With hybrid DFT (HSE06), we obtain for TaPd<sub>4</sub> [I4/m] (remark: without LO-TO splitting) a highest zone-center phonon frequency of 205 cm-1.
Calculations on LiZnSb [F-43m] with AM05 (remark: without LO-TO splitting) yield a highest zone-center phonon frequency of 286 cm-1.